Simulation summary

1. a-Ti₀.₇₂Ta₀.₂₈O₂.₁₄: r2SCAN with HSE06's shift (remark: a learned potential made the glass) calculated Tauc gap 4.13 eV, refractive index at 633 nm 2.339
2. a-Ge₀.₃₂As₀.₁₄Te₀.₃Se₀.₂₄: r2SCAN+rVV10 (remark: a learned potential made the glass) density 4.925 g/cm³, Young's modulus 23.0 GPa, mean coordination 2.81, mean bond length 2.535 Å, formation energy -0.0260 eV/atom
3. a-As–Te (20 at.% As and 80 at.% Te): r2SCAN+rVV10 (remark: a learned potential made the glass) Young's modulus 19.2 GPa, mean coordination 2.37, formation energy 0.125 eV/atom
4. a-In₀.₁₈Ge₀.₃₃Te₀.₄₉: r2SCAN+rVV10 (remark: a learned potential made the glass) density 5.616 g/cm³, Young's modulus 28.4 GPa, mean coordination 3.24, mean bond length 2.763 Å, formation energy -0.0709 eV/atom